Crystal  Space group  System  Functional  Lattice strain perpendicular to the (0001) planes [%]
ordered Ta0.5Nb0.5N  P-6  -1% biaxial strain in the (0001) plane  DFT-PBEsol  0.543